Simulation summary

perovskite SrTiO3 with 1 Pb for Sr in 8 formula units, stress-free, space group R3, pseudocubic axes a ≤ b ≤ c; PBEsol on r2SCAN+rVV10 geometries (remark: not checked against measurements); ⟨Z*aa⟩ of Ti 6.93 e; site-averaged b-axis Born effective charge of titanium 6.93 e; average Born effective charge of Ti along the c axis 6.93 e; ⟨Z*aa⟩ of O -3.21 e; site-averaged b-axis Born effective charge of oxygen -3.21 e; average Born effective charge of O along the c axis -3.21 e
the reaction SiH3N(CH3)2* → SiH2N(CH3)2* + H* on Si-terminated MnP-type RhSi(011) (axes b < a < c) precovered with 3.8 CH2CHCH2 per nm², 1.58 nm² cell; harmonic transition-state theory on rev-vdW-DF2 (remark: this method missed its lab check on clean surfaces' barriers; the layer rearranges into a higher form than its reference, and a lower one may exist; an adsorbed state may be short-lived; it may split as it lands; the layer has a lower arrangement that the search missed; may be too fast, as any rise to the separated fragments isn't counted); log10 k_fwd (s⁻¹) at 200 °C 13.0; log10 k_fwd (s⁻¹) at 300 °C 13.1; log10 k_fwd (s⁻¹) at 400 °C 13.1
amorphous mixed oxide of indium, gallium and zinc in the atomic proportions 2:3:1, In atom (with a share of the trapped electrons; neighbours O at 2.12, 2.19, 2.23 and 2.45 Å; nearest metal In at 2.75 Å; 2.91 Å from the defect) at interstitial H (charge -1; as a hydroxyl; nearest metals Ga at 2.5 Å, In at 2.7 Å, Ga at 2.9 Å, In at 2.9 Å and Ga at 3.1 Å); r2SCAN meta-GGA (remark: such values missed their lab check, which had only other elements; a learned potential made the glass; metals trap two of the electrons, and in HSE06 such forms are almost never as stable as charge +1); ¹¹⁵In C_Q -392 MHz; EFG asymmetry parameter η 0.45
amorphous mixed oxide of indium, gallium and zinc in the atomic proportions 4:2:3, Ga atom (with a share of the trapped electrons; neighbours O at 1.90, 1.93 and 2.04 Å; nearest metal Zn at 2.60 Å; 1.69 Å from the defect) at an O vacancy (charge 0; the missing O was bonded to 1 In, 1 Ga and 1 Zn; nearest metals Ga at 1.7 Å, Zn at 1.9 Å, In at 2.4 Å, Zn at 3.0 Å and Zn at 3.5 Å); r2SCAN ΔSCF (remark: not checked against measurements; a learned potential made the glass); ΔBE(Ga 2p) relative to the Ga mean in the defect-free film -0.73 eV
amorphous mixed oxide of indium, gallium and zinc in the atomic proportions 1:3:2, Ga atom (bonded to 4 O; 3.25 Å from the defect) (the highest in coupling of 3 such) at interstitial H (charge -1; as a hydroxyl; nearest metals Ga at 2.4 Å, Zn at 2.4 Å, In at 2.7 Å, Ga at 3.0 Å and Ga at 3.0 Å); HSE06 on r2SCAN geometries (remark: such values missed their lab check; a learned potential made the glass; metals trap two of the electrons, and in HSE06 such forms are almost never as stable as charge +1; the sign means little, as η is near 1); gallium-71 quadrupolar coupling C_Q 21.4 MHz
zinc-blende CdTe in F-43m, Ni on Cd's site; r2SCAN+rVV10 with HSE06 band edges (remark: this method missed its lab check on levels); zero-phonon transition energy for hole capture by the q = -1 defect 1.16 eV; Franck–Condon shift for hole capture at charge -1 0.15 eV; mean phonon energy ħω for hole capture at q = -1 12 meV; lower limit of the Huang-Rhys parameter for hole capture at q = -1 12.6; classical NMP hole-capture barrier (initial charge state -1) 1.65 eV; FWHM at 300 K of the luminescence from hole capture by a centre of charge -1 0.21 eV
a 2-atom Sn cluster on Si(100)-(2×1), with one H on each dimer atom, unreacted with the surface; r2SCAN+rVV10 (remark: this method missed its lab check; rests on an intact structure that is metastable against reacting with the surface; the flat form isn't level); ΔE(upright or heaped − flat-lying) 0.71 eV
HfZrO4 in P-1, Ce_Zr, alloy with ordered site occupancies; r2SCAN meta-GGA; Bader charge on Ce for defect charge state q = 0 2.41 e; Bader charge on Ce for defect charge state q = -1 2.13 e
aqueous complex-formation reaction Sn(H2PO4)(H2O)4⁺ + H2PO4⁻ = Sn(H2PO4)2(H2O)⁰ + 3 H2O, ligand, in any protonation state: phosphate; ωB97M-V/C-PCM//B3LYP-D4 with no outer waters (remark: the same calculation in ωB97M-V/SMD missed its lab check); log10 of the stability constant at 25 °C 11.9
gas-phase protolysis TiH(CH3)Cp2 + H2 → TiH2Cp2 + CH4; ωB97M-V//ωB97X-D3(BJ) (remark: this method missed its lab check on transition metals' reaction enthalpies); enthalpy of reaction at 298 K -45.2 kJ mol⁻¹; reaction Gibbs energy ΔrG at 100 °C and 1 bar -50.2 kJ mol⁻¹; reaction Gibbs energy ΔrG at 200 °C and 1 bar -50.9 kJ mol⁻¹; reaction Gibbs energy ΔrG at 300 °C and 1 bar -51.1 kJ mol⁻¹; reaction Gibbs energy ΔrG at 400 °C and 1 bar -51.1 kJ mol⁻¹
Sn(NMe2)4 adsorbed on bare rutile TiO2(110), undissociated, 0.87 molecules/nm²; RPBE-D3//r2SCAN+rVV10 (remark: not checked against measurements; depends on the slab's thickness; at best metastable, as a reacted form is lower in r2SCAN+rVV10); adsorption energy, negative when adsorption is favourable -1.90 eV
borosilicate glass with four B to 15 Si (modelled as Si30B8O72), reaction Si-O + HCl → Si-Cl + H-O of one molecule with one Si-O bond, at one 1.62 Å bond picked as typical, with the attacked Si bonded to 4 O, and the leaving O to 2 Si at an angle of 130° to the bond; r2SCAN on r2SCAN+rVV10 geometries (remark: not checked against measurements; the glass is a bond-switching model); energy of the pre-reaction complex relative to the gas-phase molecule and the bare glass 0.92 eV
amorphous indium-gallium oxide (3:1 In:Ga), O atom (bonded to 3 In and 1 Ga; 3.52 Å from the defect) at an O vacancy holding one H (charge +1; as H on metal; the missing O was bonded to 3 In and 1 Ga; nearest metals Ga at 2.0 Å, In at 2.1 Å, In at 2.2 Å, In at 2.4 Å and In at 3.6 Å); r2SCAN meta-GGA (remark: such values missed their lab check; a learned potential made the glass); nuclear quadrupole coupling constant C_Q of ¹⁷O -2.31 MHz; EFG asymmetry parameter η 0.57
rhombohedral Bi3SbTe6 in R-3m, Ta_i, alloy with ordered site occupancies; G₀W₀@r2SCAN + r2SCAN+rVV10 relaxation energies (remark: a lower state may be missing; spin-orbit coupling matters here, and is left out; less sure for a partly filled d or f shell; a charge may not be stable; an unsure finite-size correction; not converged with the cell's size; not checked against measurements); (+3/+5) level relative to the valence band maximum 0.18 eV
AbA BcB-stacked Janus bilayer MoSSe (S-Mo-Se/Se-Mo-S), εxx = εyy = -2%, atomic planes listed from the bottom, A/B/C for anions and a/b/c for cations; HSE06 on r2SCAN+rVV10 geometries (remark: not checked against measurements); splitting between the two highest valence bands at K 34 meV; average electrostatic potential at the top-layer atoms relative to the bottom-layer atoms -26.2 mV
the gas-phase ion-pair formation e⁻ + GeCl2(NEtMe) → GeCl(NEtMe)⁺ + Cl⁻ + e⁻; CCSD(T)//ωB97X-D3(BJ) (remark: not checked against measurements); Eth (thermochemical, 0 K) 6.80 eV
rocksalt TaC, Pd_Ta; RPBE (remark: not checked against measurements); defect relaxation volume 1.7 Å³; formation energy sensitivity to equibiaxial tensile strain in the (001) plane, ∂E_form/∂ε -53 meV/%; strain derivative of the defect formation energy under uniaxial tension along [100] -23 meV/%
α-cristobalite SiO2(101) with a single-silanol density of 4.9 nm⁻², band of the C-C stretch of CH bonded to two C and Ru (the lower in wavenumber of 2 such; one mode per cell) at the reacting site after the step O-H* + RuCpEt(CO)2 → O-Ru(C5H5)(CO)2* + C2H6, cell covering 1.6 square nanometres; GGA-PBEsol (remark: not checked against measurements; the product may have lower forms); absolute IR intensity A per cell (E-field perpendicular to the surface) 2.5 km/mol
alpha-quartz GeO2 in P3121, As on O's site; HSE06 hybrid DFT (remark: the host's gap may be too narrow; not checked against measurements); (-1/0) level's depth below the conduction band minimum 1.09 eV
interfacial Ga at coincident Mo(110)/TiN(001), one solute per 0.84 nm² of interface, lattice-matched at 12:10 surface cells with a 26.2° twist, mismatch strain of -1.9% and -4.1% taken up by TiN; RPBE (remark: the same calculation in r2SCAN missed its lab check; an idealized interface, with no sites tried inside the TiN; the fracture surfaces are metastable); ΔW_sep per solute atom (Rice-Wang), solute on the TiN fracture surface, negative for embrittlement 1.47 eV
cyclo[C(CH2CH3)CH2CH2CHCH](ads) → EtCpH(ads) + H(ads) on iridium(100), EtCpH: 1-ethylcyclopentadiene; r2SCAN+rVV10//rev-vdW-DF2 (remark: the same calculation in rev-vdW-DF2 missed its lab check); forward barrier Ea,fwd, referenced to the adsorbed reactant 0.06 eV
initially bare β-Si3N4(10-10), after adsorbing 4.5 HBr per nm², reaction HBr(g) → HBr(surface, split or whole), 1.32 nm² cell; RPBE//r2SCAN+rVV10 (remark: not checked against measurements; a rebuilt layer, which a real surface needn't reach); avg. reaction energy, zero to current coverage -2.97 eV; mean energy change of the reaction on going from 3.0 nm⁻² to this coverage -1.80 eV
Ga2O3 in the amorphous phase, Ga atom (bonded to 4 O; 3.98 Å from the defect) at an O vacancy (charge +2; the missing O was bonded to 3 Ga; nearest metals Ga at 1.9 Å, Ga at 2.1 Å, Ga at 2.4 Å, Ga at 3.5 Å and Ga at 3.5 Å); r2SCAN meta-GGA (remark: such values missed their lab check; a learned potential made the glass); gallium-71 quadrupolar coupling C_Q 13.3 MHz; EFG asymmetry parameter η 0.60
Ni(dmap) adsorbed on Ni/Si-terminated NiSi(111) precovered with 13.0 Si per nm², 1.54 nm² cell, dmap: 1-dimethylamino-2-propoxide; optB88-vdW//rev-vdW-DF2 (remark: the same calculation in rev-vdW-DF2 missed its lab check on clean surfaces; the surface itself rearranges; the search may have missed a lower arrangement of the layer; the clean surface's cell may differ in width); weakening of adsorption relative to the clean surface (positive if weaker) 0.09 eV
amorphous gallium-zinc oxide (2:1 Ga:Zn), O atom (bonded to 2 Ga and 1 Zn; 3.00 Å from the defect) at an O vacancy (charge 0; the missing O was bonded to 2 Ga and 1 Zn; nearest metals Ga at 1.7 Å, Zn at 1.7 Å, Ga at 2.4 Å, Ga at 3.2 Å and Ga at 3.5 Å); HSE06 on r2SCAN geometries (remark: such values missed their lab check; a learned potential made the glass); nuclear quadrupole coupling constant C_Q of ¹⁷O 4.41 MHz
hydroxylated rutile-SnO2(110) carrying 4.7 terminal OH nm⁻² and 4.7 bridging OH nm⁻², reaction O-SnMe(NMe2)2* + H2O → O-SnMe(NMe2)(OH)* + HNMe2 (co-reactant's ligand exchange; following O-H* + SnMe(NMe2)3 → O-SnMe(NMe2)2* + HNMe2; the grafted Sn is bonded to one O and one OH of the surface), cell cross-section 1.29 nm² parallel to the surface; r2SCAN+rVV10 (remark: sensitive to the slab's thickness); ZPE contribution to the adsorption energy of the precursor state before reaction 0.10 eV; ZPE contribution to the overall reaction energy, with reactants and products both at infinite separation 0.13 eV
monoclinic Al7BN8 in Cm, Pt_B, alloy with ordered site occupancies; DD-RSH-CAM; nearest-neighbour Pt–N distance, charge state 0 2.07 Å; off-center displacement of Pt (charge state 0) 0.34 Å; nearest-neighbour Pt–N distance, charge state -1 2.08 Å; off-center displacement of Pt (charge state -1) 0.38 Å; nearest-neighbour Pt–N distance, charge state -2 2.19 Å; off-center displacement of Pt (charge state -2) 0.38 Å
amorphous indium-zinc oxide (5:1 In:Zn), O atom (bonded to 3 In; 3.49 Å from the defect) at an O vacancy (charge +2; the missing O was bonded to 3 In; nearest metals In at 1.9 Å, In at 2.1 Å, In at 3.0 Å, In at 3.6 Å and In at 3.7 Å); HSE06 on r2SCAN geometries (remark: such values missed their lab check; a learned potential made the glass; includes a lasting rearrangement of the glass); nuclear quadrupole coupling constant C_Q of ¹⁷O 6.31 MHz
the reaction Si2H6* → SiH3SiH2* + H* on Si-terminated NbSi2(10-12) precovered with 7.8 CH3O per nm², 1.53 nm² cell; rev-vdW-DF2 (remark: not checked against measurements; the surface itself rearranges; an adsorbed state may be short-lived; it may split as it lands); reaction energy with each species adsorbed separately 0.71 eV
Pd at the (20-21)[1-210] symmetric tilt grain boundary in hcp Ru, one solute atom per 0.72 nm²; GGA-PBEsol (remark: only its sign in r2SCAN was checked against measurements); Rice-Wang strengthening energy per solute atom (positive = strengthening, negative = embrittling), solute in its most stable site on either fracture surface -0.55 eV
rhombohedral GeTe in R3m, polar rhombohedral structure, in biaxial tension in (0001), equal strains in the plane, free along its normal; RPBE (remark: past the first instability in r2SCAN); in-plane Cauchy stress (σ1 + σ2)/2 under 15% biaxial strain 7.08 GPa; in-plane Cauchy stress (σ1 + σ2)/2 under 16% biaxial strain 6.91 GPa
clean monoclinic HfO2(001) surface, surface Hf atom (bonded to 6 O, and to O of the adsorbate; 1.1 Å below the adsorbate-free surface's top heavy atom) beside intact adsorbed hexafluoroacetylacetone (enol), 0.95 nm⁻² coverage; r2SCAN ΔSCF on r2SCAN+rVV10 geometries (remark: its lab check passed, but had no case like this; the surface is metastable, as it has a lower form; its calibration, in a metal, may not carry over; at best metastable, as a reacted form is lower; a bond of the surface opens; less sure for a transition metal in a compound); BE(Hf 4f7/2) relative to E_vac of the surface prior to adsorption (single-line experimental calibration) 22.27 eV